TaSiC2 (space group No. 156), (11-20) surface plane, thickness t = 8.0 Å by PBE => WF 4.07 eV
α-tin monoxide, 2D sheet, 1 monolayer by PBE+D3(BJ) => energy of cleavage 0.55 J/m2
AlInGa4N6 (space group No. 35) by rVV10 (remark: doubtful) => lattice parameter a 3.800 angstrom, unit-cell edge length b 14.02 angstrom, mean interatomic distance between aluminum and its 3 nearest neighbouring atoms 1.911 angstrom
galena (PbS) (space group Fm-3m), (001) surface, 14.8 Å film by LDA => ionization potential (IP) 4.54 eV; vs experimental value: PbS (Fm-3m): ionisation energy 5 eV (photoemission threshold)
alpha-tantalum hemicarbide, (10-10) surface plane, thickness t = 10.8 Å by PBE => average nearest-neighbor distance ⟨dNN⟩ 2.162 angstrom, film thickness (nucleus to nucleus) 9.467 angstrom, minimum interatomic distance 2.106 angstrom
ZnCdV2O7 (space group C2) by r2SCAN (remark: doubtful: it includes the strain energy of another functional's geometry) => heat of formation -2.18 eV/atom
TaWSe4 (space group Pmmn), sheet, 2 layers by PBE+D3(BJ) => D(E) averaged from about 0.2 eV below to about 0.2 eV above EF 0.541 states/eV per atom
Ga3AlAs4 (space group P-42m), Fe substituting for Ga (site 2 of 2), under -1.2% of biaxial strain in the (001) plane, 1 in 12 by MS2 (remark: doubtful: it includes the strain energy of another functional's geometry) => substitution energy E_sub 1.85 eV
GeSe, sheet by PBE => ionization potential (IP) 4.52 eV
Hg3SeTe2 (space group P3m1), (11-20) surface, 4.5 Å film by PBEsol => E_surf 0.14 J/m2
Sn3S2Se4 (space group C2/m), sheet, 2 layers by PBE => electron affinity 5.21 eV
SrZn2Sb2 (space group No. 164) by PBEsol => heat of formation -0.46 eV/atom
Ge2SbBiSe5 (space group No. 156) by rev-vdW-DF2 => lattice parameter a 4.055 angstrom, lattice constant c 16.18 angstrom, ρ 6.278 g/cm³, average nearest-neighbor distance ⟨dNN⟩ 2.828 angstrom, average interlayer distance d 16.18 angstrom
Ta2VC3 (space group No. 139), (110) surface plane, thickness t = 8.7 Å by PBE => WF 3.70 eV
Nb3CN2 (space group No. 38) by PET-OMAD-S (machine-learned potential) => G_VRH 145.1 GPa, aggregate Young's modulus Y (VRH) 369.3 GPa, highest phonon frequency at q = 0 for the cell used in the calculation 729.4 cm-1
Fe5Ni (space group No. 166) by MACE-MPA-0 (machine-learned potential) => lowest zone-centre optic mode frequency (negative when imaginary) 69.05 cm-1